First-principles data

crystal  space group  system  method  result
RbLi4La  P6/mmm, no. 191  -  PET-OMat-S (machine-learned potential)  formation enthalpy 0.2 eV atom⁻¹
Na2Au  I4/mcm  (100) surface, 11.1 Å film  PET-MAD-S 1.6 (machine-learned potential)  surface energy γ 0.4 J m⁻²
triclinic ordered YTa$_{0.5}$Nb$_{0.5}$O$_4$  P1  -  PBEsol  formation enthalpy -3.3 eV atom⁻¹
Mo6AlSi  Pm-3  Ge substituting for Si, 1 in 4  PBE  density of electronic states g(E) within roughly 0.4 eV on either side of the Fermi level 0.485 states/eV per atom